DFT results

- Pca2₁ ZrO$_2$, in-plane cell vectors of the polar phase's (111) plane scaled by 0% biaxial strain, own orientation of lowest energy: r2SCAN+rVV10 mean Bader charge of Zr 2.69 e, mean Bader charge of O -1.35 e